Simulation summary

Q: What does r2SCAN meta-GGA give for FLiNiO4P (P-1)?
A: The volume is 10.1 Å^3/atom.

Q: What does r²SCAN+rVV10 give for Ho2S3 (R-3c)?
A: The density is 5.75 g/cc and the ΔE vs. competing phases is 25 meV/atom.
In experiments on Ho2S3 (monoclinic, P21/m), the density is 6.07 g/cm³.

Q: What does DFT (PBE) give for CoFe4MnSi4 (Cm)?
A: The volume is 10.7 Å^3/atom.

Task: estimate the QSGW result for B3Ca2H13 (Cm).
Answer: calculated VBM–CBM gap 8.10 eV

Task: estimate the r2SCAN meta-GGA result for Co3Fe2Ge2Ni (Pn-3m).
Answer: density 8.77 g/cc, ΔE vs. competing phases 53 meV/atom, E_coh 4.66 eV per atom and density of states at the Fermi energy 0.38 per eV per atom

Q: What does HSEsol give for O6P2Pb (P-31m)?
A: The formation energy per atom is -2.00 eV per atom.

Task: estimate the r²SCAN+U result for CoFe2O6Si (R3).
Answer: formation energy per atom -1.94 eV per atom

Task: estimate the DFT (PBE) result for OsRuTa2 (I4/mmm).
Answer: volume 16.1 Å^3/atom

Task: estimate the r2SCAN meta-GGA result for AsGeLa2 (Cmcm).
Answer: shear modulus G 38 GPa and elastic modulus 95 GPa

Task: estimate the r²SCAN+rVV10 result for SnWO3 (P-1).
Answer: density 7.70 g/cc, ΔE vs. competing phases 118 meV/atom, E_coh 5.87 eV per atom and density of states at the Fermi energy 0.07 per eV per atom

Q: What does HSE06 hybrid DFT give for Na2O (I4/mmm)?
A: The calculated Eg (direct) is 3.21 eV.

Task: estimate the r²SCAN+rVV10 result for BrI2La2 (R-3m).
Answer: density 5.68 g/cc, ΔE vs. competing phases 50 meV/atom, E_coh 4.16 eV per atom and density of states at the Fermi energy 0.54 per eV per atom